At the DFT-PBEsol level, SrCaSc2P2O2 [Pm] (remark: doubtful: the cell and its end members may not have kept one structure) shows a mixing energy relative to SrScPO and CaScPO in the Pmc21 structure of 31.57 meV/atom.